Computed values

Formula & Symmetry & Theory & Remark & Magnetic moment [μB/atom] \\
\hline
MnP-type nickel monosilicide & - & r²SCAN & - & 0.00 \\
BiMgCs & P2$_1$3, cubic & r²SCAN & - & 0.00 \\
BiInWO6 & Pna21 & r²SCAN & - & 0.00 \\
Pt$_3$B$_2$ & R$\bar{3}$c, rhombohedral & r²SCAN & - & 0.00 \\
YbTe & Fm-3m & r²SCAN+rVV10 & - & 0.00 \\
ZnCu$_5$Ge$_6$O$_{18}$ & P2/m, monoclinic & r²SCAN & - & 0.00 \\
RbNaMgCl4 & Pnma & r²SCAN & - & 0.00 \\
Rh2Ir & Immm & r²SCAN & - & 0.00 \\
Nb$_7$TaLi$_8$O$_{24}$ & R3, rhombohedral & HSE & - & 0.00 \\
Fe$_3$O$_8$ & R$\bar{3}$m, rhombohedral & r²SCAN & the magnetic order is undecided & 0.50 \\
AlAu$_3$ & Pm$\bar{3}$m, cubic & r²SCAN & - & 0.00 \\
CoBa$_2$B$_6$O$_{12}$ & R$\bar{3}$, rhombohedral & r²SCAN+U & the magnetic order is undecided & 0.14 \\
Al$_4$GeSiAs$_4$ & P3m1, trigonal & HSE & - & 0.00 \\
Zn$_2$Ag$_9$Si$_2$ & I$\bar{4}$3m, cubic & r²SCAN & - & 0.00 \\
RhGa6 & Ccce & GGA-PBEsol & - & 0.00 \\
CrAlF$_6$ & R$\bar{3}$, rhombohedral & r²SCAN+U & the magnetic order is undecided & 0.38 \\
BeAl2Se4 & Pnma & r²SCAN+rVV10 & - & 0.00 \\
Ba5Bi6 & Fdd2 & r²SCAN+rVV10 & - & 0.00 \\
Si$_7$Se$_{12}$S$_2$ & C2, monoclinic & HSE & - & 0.00 \\
MgAg$_2$SiS$_4$ & Pmn2$_1$, orthorhombic & r²SCAN & - & 0.00 \\
In$_2$CuAgS$_4$ & I$\bar{4}$, tetragonal & r²SCAN & - & 0.00 \\
Pb$_2$La$_5$Ge$_2$ & Cmce, orthorhombic & r²SCAN & the magnetic order is undecided & 0.10 \\
GaNb$_{12}$Ge$_3$ & Fm$\bar{3}$, cubic & r²SCAN & the magnetic order is undecided & 0.11 \\
Na$_3$LiN$_{12}$ & P422, tetragonal & r²SCAN & - & 0.00 \\
ZnAg$_2$SiS$_4$ & Pc, monoclinic & r²SCAN & - & 0.00 \\
Cr$_2$Sr$_3$Si$_3$O$_{12}$ & Ia$\bar{3}$d, cubic & r²SCAN+U & - & 0.00 \\
Ge$_4$Si$_5$O$_{18}$ & C2/c, monoclinic & r²SCAN & - & 0.00 \\
aeschynite-type calcium metaniobate & - & r²SCAN & - & 0.00 \\
Pd$_2$Bi$_5$Ge$_3$Sb$_5$O$_{30}$ & P312, trigonal & r²SCAN+rVV10 & - & 0.00 \\
Ni$_8$Co & I4/mmm, tetragonal & r²SCAN & - & 0.86 \\
In4PbBi3 & P4mm & r²SCAN+rVV10 & - & 0.00 \\
ErSrS$_2$ & R$\bar{3}$m, rhombohedral & r²SCAN & 4f moments left out & 0.00 \\